Calculated properties

We ran r²SCAN on Cu1 Ge2 O5 (Pmma) and found that its density is 4.59 g/cm³, its energy above competing phases is 70 meV/atom and its cohesive energy is 4.72 eV/atom. We ran r²SCAN on Ba2 Li1 O12 P3 Zr1 (P6₃) and found that its density is 3.99 g/cm³, its energy above competing phases is 15 meV/atom and its cohesive energy is 5.94 eV/atom. We ran r2SCAN+rVV10 on Pd5TlTe2 (I4/mmm) and found that its density is 10.12 g/cm³, its energy above competing phases is 11 meV/atom, its cohesive energy is 4.03 eV/atom and its states at Fermi level is 0.40 per eV per atom. We ran r²SCAN on Mg6 Nb1 O8 (Cmme) and found that its density is 3.96 g/cm³, its energy above competing phases is 57 meV/atom and its cohesive energy is 5.53 eV/atom.